Calculated properties

Task: estimate the HSE result for Mg-Hf co-doped wurtzite GaN with 25% Mg and 25% Hf on the cation sites (stress-free, one quasi-random Ga24Mg12Hf12N48 cell) (remark: not checked against measurements).
Answer: clamped static relative permittivity perpendicular to the c axis 10.02 and static dielectric constant along c at fixed strain 13.68

Q: What does r²SCAN give for w-Ga$_{0.75}$Sc$_{0.25}$N:Gd with Gd at 16.7% of cation sites (stress-free, one quasi-random Ga28Sc12Gd8N48 cell) (remark: not checked against measurements)?
A: The clamped static relative permittivity perpendicular to the c axis is 11.74 and the static dielectric constant along c at fixed strain is 15.47.

Q: What does r²SCAN give for w-GaN:La with La at 8.33% of cation sites ((0001) film at +2% biaxial strain, one quasi-random Ga44La4N48 cell) (remark: not checked against measurements)?
A: The clamped static relative permittivity perpendicular to the c axis is 11.94 and the static dielectric constant along c at fixed strain is 12.79.

Q: What does HSE give for wurtzite ZnO with Mg on 25% of the cation sites, with the dopants confined to every second basal plane (stress-free, Zn36Mg12O48 cell) (remark: not checked against measurements)?
A: The clamped static relative permittivity perpendicular to the c axis is 7.36 and the static dielectric constant along c at fixed strain is 8.20.

Task: estimate the LDA result for w-Al$_{0.67}$Sc$_{0.33}$N:In with In at 16.7% of cation sites (stress-free, one quasi-random Al24Sc16In8N48 cell).
Answer: clamped static relative permittivity perpendicular to the c axis 10.32 and static dielectric constant along c at fixed strain 13.80

Q: What does GGA-PBEsol give for w-Al$_{0.67}$Sc$_{0.33}$N:Ga with Ga at 8.33% of cation sites ((0001) film at +3% biaxial strain, one quasi-random Al28Sc16Ga4N48 cell) (remark: not checked against measurements)?
A: The clamped static relative permittivity perpendicular to the c axis is 10.67 and the static dielectric constant along c at fixed strain is 18.42.

Task: estimate the r2SCAN+rVV10 result for wurtzite AlN with Mg on 18.8% of the cation sites and compensating vacancies on 6.25% of the N sites (stress-free, one quasi-random Al39Mg9N45 cell).
Answer: clamped static relative permittivity perpendicular to the c axis 8.02 and static dielectric constant along c at fixed strain 10.01

Q: What does r2SCAN+rVV10 give for Zn-Ge co-doped wurtzite AlN with 8.33% Zn and 8.33% Ge on the cation sites (stress-free, one quasi-random Al40Zn4Ge4N48 cell)?
A: The clamped static relative permittivity perpendicular to the c axis is 8.20 and the static dielectric constant along c at fixed strain is 9.60.